Al1 Ga2 Ni2 [P-3m1, #164] / r²SCAN / ħω_ph at 50% of cumulative ρ(77 K): 20 meV
In1 Mg1 S4 Y1 [Imma, #74] / HSE06 with spin–orbit coupling / thermopower S (undoped, a direction, 900 K): -676 μV K⁻¹ / Seebeck tensor component Sbb at 900 K without doping: -643 μV K⁻¹ / intrinsic c-axis thermopower at 900 K: -635 μV K⁻¹
Cu1 F8 Zn2 [C2/m, #12], at T = 300 K / r²SCAN / heat-carrier mean free path (median): 12 nm / median group velocity vg of the heat carriers: 2.3 km s⁻¹ / median lifetime of heat-carrying phonons: 3.5 ps
NaAlW2O8 [C2/c] / r²SCAN / average on-site harmonic force constant for sodium: 39 N/m / average on-site harmonic force constant for aluminum: 289 N/m / average on-site harmonic force constant for tungsten: 1087 N/m / average on-site harmonic force constant for oxygen: 307 N/m